monoclinic Ni4TeO8 in C2/m
functional: r2SCAN+U
volumetric mass density: 5.70 g/cc
E_compound − E_competing phases: 121 meV/atom

Ba2FeOsO6 in Fm-3m
functional: r2SCAN+U
volumetric mass density: 7.87 g/cc

orthorhombic VO in Cmcm, transition: Néel
functional: r2SCAN fit to orders
Weiss constant from a fit to ordered spin states: -2390 K

cubic Rb2ZrBr6 in Fm-3m
functional: r2SCAN+rVV10
atomic volume: 33.1 Å³/atom

tetragonal LiOH in P4/nmm
functional: G0W0@r2SCAN, before the exciton
calculated G0W0 band gap without excitonic effects: 8.30 eV

LiCuRuF6 in C2
functional: HSE06
calculated Eg^dir: 2.24 eV

orthorhombic Cr2OBr2 in Fddd
functional: r2SCAN+rVV10
atomic volume: 19.3 Å³/atom

CdSiAs2 in C222
functional: r2SCAN
volumetric mass density: 5.04 g/cc
E_compound − E_competing phases: 30 meV/atom
E_coh per atom: 3.04 eV per atom
expt.: CdSiAs2 (chalcopyrite, I-42d): density 5.12 g/cm³ (298 K, X-ray)